- NaCdSbS3 (space group C2/c): HSE06 calculated least direct gap 2.62 eV, calculated band gap with spin-orbit coupling 2.38 eV, calculated least direct gap with spin-orbit coupling 2.55 eV
- C5H7N5O6 (space group P-1, No. 2): HSE06 calculated least direct gap 4.23 eV, calculated band gap with spin-orbit coupling 4.23 eV